Calculated properties

[PBE] Mg3PbS4 (space group Pm-3m) (remark: doubtful: it includes the strain energy of another functional's geometry): E_mix (ref. PbS and MgS, both Fm-3m) = 158.8 meV/atom